Simulation summary

- Zn3BeTe4 [P-43m, no. 215]: hybrid DFT (HSE06) calculated band gap 2.73 eV
- BaPr2Te2F4 [I4/mmm, no. 139]: hybrid DFT (HSE06) (remark: 4f levels left out) calculated band gap 1.42 eV
- MgZrN2 [R-3m, no. 166]: hybrid DFT (HSE06) calculated band gap 2.08 eV
- FeW6O12 [R3]: hybrid DFT (HSE06) calculated band gap 1.63 eV
- BaSrBiI [R3m, no. 160]: hybrid DFT (HSE06) calculated band gap 1.45 eV
- scheelite-type SrMoO4 [I41/a]: hybrid DFT (HSE06) calculated band gap 5.25 eV
- MnNiAs [P4/nmm, no. 129]: DFT (r2SCAN) calculated band gap 0.00 eV
- Sr4La4Al6WSiO24 [R3]: hybrid DFT (HSE06) calculated band gap 3.77 eV
- RbBaIn2(PO4)3 [P2_13, no. 198]: hybrid DFT (HSE06) calculated band gap 5.64 eV
- GaSiPN4 [R3]: hybrid DFT (HSE06) calculated band gap 5.69 eV
- Be5Se4S [R3m, no. 160]: hybrid DFT (HSE06) calculated band gap 3.18 eV
- Ta3W [Pm-3n, no. 223]: DFT (r2SCAN) calculated band gap 0.00 eV
- Si5C6 [R-3c, no. 167]: hybrid DFT (HSE06) calculated band gap 3.58 eV
- disodium ditungstate [C2, no. 5]: r2SCANh calculated band gap 4.01 eV
- dysprosium sulfofluoride [P4/nmm, no. 129]: an optimally tuned hybrid (remark: 4f levels left out) calculated band gap 2.72 eV
- MgBe3Te4 [Pmn21]: DD-r2SCANH with spin-orbit coupling calculated band gap 3.19 eV